monoclinic ReO2 (P21/c): calculated and measured properties

### Density
| source | value | notes |
|---|---|---|
| expt. | 11.4 g/cm³ | distorted rutile |
| PBE | 10.99 g/cm³ | calculated |
| r2SCAN | 11.14 g/cm³ | calculated |

### Formation energy
| source | value | notes |
|---|---|---|
| expt. | -432.6 kJ/mol, or -1.495 eV/atom | formation enthalpy, monoclinic, 298 K |
| PBE | -1.382 eV/atom | calculated |
| r2SCAN | -1.558 eV/atom | calculated |